Calculated properties

CHC(O)CHC(O)O* → CC(O)CHC(O)O* + H* on Rh(100) by harmonic transition-state theory on RPBE//rev-vdW-DF2 => decadic logarithm of the forward rate coefficient in s⁻¹ at 200 °C 7.2, decadic logarithm of the forward rate coefficient in s⁻¹ at 300 °C 8.3, decadic logarithm of the forward rate coefficient in s⁻¹ at 400 °C 9.1, log₁₀(k_−1/s⁻¹), reverse step, per site with θ = 1 for each reacting adsorbate, T = 300 °C 4.5
reaction Cu(cyclo[CCHCHCHCH])(P(CH3)3)* → Cu(P(CH3)3)* + cyclo[CCHCHCHCH]* on Al-terminated θ-CuAl2(001) by harmonic transition-state theory on optB88-vdW//rev-vdW-DF2 (remark: the same calculation in rev-vdW-DF2 missed its lab check on barriers; no saddle, as the path falls straight to the products) => decadic logarithm of the forward rate coefficient in s⁻¹ at 200 °C 11.3, decadic logarithm of the forward rate coefficient in s⁻¹ at 300 °C 11.5, decadic logarithm of the forward rate coefficient in s⁻¹ at 400 °C 11.6, log₁₀(k_−1/s⁻¹), reverse step, per site with θ = 1 for each reacting adsorbate, T = 300 °C 5.5